## AlAsBiP in No. 25
PBE results
average Fermi velocity: 5.268 10⁵ m/s

## SnBi in Pm-3m
WC results
average Fermi velocity: 12.58 10⁵ m/s

## Ag in Fm-3m
PBEsol results
average Fermi velocity: 14.17 10⁵ m/s
Voigt–Reuss–Hill shear modulus: 35.70 GPa
polycrystalline Young's modulus (Hill): 97.41 GPa
VRH Poisson's ratio: 0.364
polycrystalline longitudinal sound velocity: 3.937 km/s
transverse wave speed cT in a polycrystalline solid: 1.820 km/s
observed: shear modulus 29 GPa (fcc), Young's modulus 79 GPa (polycrystal, 291 K, worked, static or longitudinal vibrations), Poisson's ratio 0.37 (fcc), longitudinal speed of sound 3.65 km/s (isotropic), transverse speed of sound 1610 m/s (298 K)

## hcp iridium, -1.5% biaxial strain parallel to (112̄0)
PBEsol results
remark: doubtful
average Fermi velocity: 5.148 10⁵ m/s

## L12 Au₃Cu
r2SCAN+D4 results
average Fermi velocity: 8.925 10⁵ m/s

## CoFe in No. 221
PBEsol results
average Fermi velocity: 3.319 10⁵ m/s
spin polarization near EF: -64.69 %
largest single-site spin moment (m_max): 2.682 μB
energy relative to the Cmmm phase: -41.01 meV per atom
observed: ordered moment 3.05 μB (ordered CsCl type, for Fe, approximate)

## Al₂Ni in No. 164, +0.5% biaxial strain parallel to (0001)
r2SCAN results
remark: doubtful
average Fermi velocity: 6.088 10⁵ m/s

## AsBrFe₂ in No. 166, constrained to the Fe₂PBr lattice
AM05 results
average Fermi velocity: 1.399 10⁵ m/s
largest single-site spin moment (m_max): 1.050 μB

## Co2FeSi in Fm-3m
PBE results
average Fermi velocity: 3.013 10⁵ m/s
Voigt–Reuss–Hill shear modulus: 88.34 GPa
polycrystalline Young's modulus (Hill): 231.6 GPa
elastic stiffness coefficient c11: 268.3 GPa
elastic stiffness coefficient c12: 172.3 GPa
elastic stiffness coefficient c44: 132.8 GPa

## CdSe₂Zn in No. 166
PBEsol results
average Fermi velocity: 4.324 10⁵ m/s

## HfN (hafnium nitride) in No. 194, -2% biaxial strain parallel to (0001)
PBE results
remark: doubtful
average Fermi velocity: 5.173 10⁵ m/s

## MgSb₂Sn in No. 160
PBE results
average Fermi velocity: 3.425 10⁵ m/s

## Al₂CoRu in No. 225
PBE results
average Fermi velocity: 4.780 10⁵ m/s

## Se (selenium) in No. 51, +2.4% biaxial strain in (100), no Poisson relaxation
vdW-DF2 results
remark: doubtful
average Fermi velocity: 8.074 10⁵ m/s

## CNbSnTi in No. 156, under 0.5 GPa pressure
optB86b-vdW results
average Fermi velocity: 2.600 10⁵ m/s

## B1 titanium carbide, +2% biaxial strain parallel to (111)
PBEsol results
remark: doubtful
average Fermi velocity: 5.186 10⁵ m/s

## CoCuFePb in No. 216
PBEsol results
average Fermi velocity: 4.053 10⁵ m/s
largest single-site spin moment (m_max): 2.809 μB

## Heusler Co₂FeGe in No. 225
PBE results
average Fermi velocity: 3.215 10⁵ m/s
largest single-site spin moment (m_max): 2.892 μB

## CuGaO2 in P3m1, at 2 GPa
PBE results
average Fermi velocity: 1.339 10⁵ m/s
spin polarization near EF: -26.63 %
largest single-site spin moment (m_max): 0.128 μB

## BNNiP in No. 187
PBE results
remark: doubtful
average Fermi velocity: 2.818 10⁵ m/s

## WSi2 in Fm-3m
r2SCAN results
remark: doubtful
average Fermi velocity: 5.081 10⁵ m/s

## TiS2 in P-3m1, +1.5% biaxial strain in the (0001) plane, other dimensions held
PBEsol results
average Fermi velocity: 3.120 10⁵ m/s

## hcp cadmium, +2% biaxial strain parallel to (0001)
PBE results
remark: doubtful
average Fermi velocity: 11.44 10⁵ m/s
strain energy per atom: 4.038 meV per atom

## L12 AgCu₃, +2% biaxial strain in (001), no Poisson relaxation
rVV10 results
remark: doubtful
average Fermi velocity: 8.524 10⁵ m/s